## loss of one H atom from adsorbed SiHCH3 to the surface, forming SiCH3* and H*, on Si-terminated TiSi2 (C54) (111)
r²SCAN+rVV10//rev-vdW-DF2 results
remark: not checked against measurements
reaction energy at infinite separation of the adsorbed species: -0.02 eV

## the reaction cyclo[CH(SiCl2)CHCHCHCH]* → (Cp)* + SiCl2* on Co/Si-terminated CoSi(100)
rev-vdW-DF2 results
remark: not checked against measurements
reaction energy at infinite separation of the adsorbed species: 0.27 eV